Calculations on InMe3 adsorbed on β-Si3N4(0001) with 6.0 Cl and 6.0 NH per nm² (coverage 0.67 per nm², intact) with r2SCAN+rVV10 (remark: at best metastable, as a reacted form is lower in r2SCAN+rVV10) yield a shortest nonbonded In···Cl distance between adsorbate In and surface Cl of 3.66 angstrom.